First-principles data

NbRuGe [P-6m2], neutral Ru-on-Nb antisite, 36-atom cell, from the pure elements by vdW-DF3-opt2 (remark: doubtful: it includes the strain energy of another functional's geometry) => formation energy 1.03 eV
ordered Cs1.5Rb0.5AgBi [Pm, monoclinic], neutral Ar interstitial defect (Ar_i), 32-site supercell, all Δμ = 0 relative to the elemental phases by DFT (PBEsol) => formation energy 0.81 eV
Hf1 Pt4 Sc1 Si2 [Amm2, orthorhombic], neutral vacant Hf site (Va_Hf), 32-site supercell, all Δμ = 0 relative to the elemental phases by MACE-MPA-0 (machine-learned potential) => formation energy 3.47 eV
Pb1 S4 Sn2 Zn1 [Cm, monoclinic], neutral vacant S site (Va_S) (site 4 of 4), 32-site supercell, all Δμ = 0 relative to the elemental phases by PBEsol+D3(BJ) (remark: doubtful: it includes the strain energy of another functional's geometry) => formation energy 2.66 eV
Al1 Fe1 H6 Na1 [P312, trigonal], neutral vacant Na site (Va_Na), 72-site supercell, all Δμ = 0 relative to the elemental phases by r2SCAN meta-GGA => formation energy 2.46 eV
Fr2 Nb1 Rb1 Te4 [I-42m, tetragonal], neutral antisite Rb on the Fr sublattice (Rb_Fr), 32-site supercell, all Δμ = 0 relative to the elemental phases by r2SCAN+SOC (remark: doubtful: it includes the strain energy of another functional's geometry) => formation energy 0.04 eV
filled skutterudite Co4SnSb12, neutral vacant Co site (Va_Co), 34-site supercell, all Δμ = 0 relative to the elemental phases by r2SCAN meta-GGA (remark: doubtful) => formation energy 1.30 eV
Y2O2BrI [P4mm], neutral Br vacancy, 48-atom cell, from the pure elements by HSE06+D3(BJ) (remark: doubtful: it includes the strain energy of another functional's geometry) => formation energy 4.82 eV